Computed values

Co3Rh4 (space group I4/mmm, No. 139) by DFT-r2SCAN → average atomic basin volume of cobalt from Bader analysis 10.4 Å³, average atomic basin volume of rhodium from Bader analysis 14.7 Å³
La3Cu8Zn (space group P3m1, No. 156) by DFT-r2SCAN → average atomic basin volume of lanthanum from Bader analysis 20.9 Å³, average atomic basin volume of copper from Bader analysis 15.7 Å³, average atomic basin volume of zinc from Bader analysis 17.4 Å³
Ca2Cu17 (space group R-3m, No. 166) by DFT-r2SCAN → average atomic basin volume of calcium from Bader analysis 12.9 Å³, average atomic basin volume of copper from Bader analysis 13.6 Å³
Ti4CrAu3 (space group P4/mmm, No. 123) by DFT-r2SCAN → average atomic basin volume of titanium from Bader analysis 10.9 Å³, average atomic basin volume of chromium from Bader analysis 16.8 Å³, average atomic basin volume of gold from Bader analysis 23.3 Å³